Computed values

Crystal & Case & Functional & Remark & Adsorbate formation energy averaged over the layer, 0.5 nm⁻², with chemical potentials set by Cu(s), CH$_4$(g) and H$_2$(g) [eV] & Adsorbate formation energy averaged over the layer, 1.1 nm⁻², with chemical potentials set by Cu(s), CH$_4$(g) and H$_2$(g) [eV] & Adsorbate formation energy averaged over the layer, 2.7 nm⁻², with chemical potentials set by Cu(s), CH$_4$(g) and H$_2$(g) [eV] & Adsorbate formation energy averaged over the layer, 3.2 nm⁻², with chemical potentials set by Cu(s), CH$_4$(g) and H$_2$(g) [eV] & Adsorbate formation energy averaged over the layer, 4.3 nm⁻², with chemical potentials set by Cu(s), CH$_4$(g) and H$_2$(g) [eV] & Adsorbate formation energy averaged over the layer, 5.3 nm⁻², with chemical potentials set by Cu(s), CH$_4$(g) and H$_2$(g) [eV] \\
\hline
an adlayer of CuCp on Al/Cu-terminated θ-CuAl2(101) & 1.88 nm² cell & RPBE//rev-vdW-DF2 & not checked against measurements & 6.40 & 6.42 & 6.72 & 6.88 & 7.07 & 7.66 \\